DFT results

[PET-OMAD-S (machine-learned potential)] In4AgAu7Bi2Sb2 (Cm) (remark: doubtful: the cell and its end members may not have kept one structure): ΔE_mix vs. Amm2 In2Au4BiSb and Amm2 In2Ag4BiSb = 0.722 meV atom⁻¹